| formula | symmetry | method | V/N [Å³/atom] |
|---|---|---|---|
| Sc3MgRu2 | P4/mmm | r²SCAN | 18.9 |